monoclinic HfO2 (P21/c), Ti on Hf's site next to Zr on Hf's site, charge -2, spin 1, about C1 symmetry, nucleus: Hf with 7 O at 2.05 to 2.27 Å, 3.39 Å from the atom with the most spin by PBEsol on HSE06 geometries => net spin on the atom (in its Voronoi cell) 0.023 electrons
InP, O–N defect pair (OP–NP), charge 0, spin 1/2, about Cs symmetry, nucleus: In with 1 N at 2.23 Å and 3 P at 2.58 to 2.59 Å, 3.72 Å from the atom with the most spin by DD-PBE0 on HSE06 geometries => net spin on the atom (in its Voronoi cell) 0.018 electrons